Computed values

Mg2NbN3 (C2/m) by r2SCAN meta-GGA -> density 4.88 g/cm^3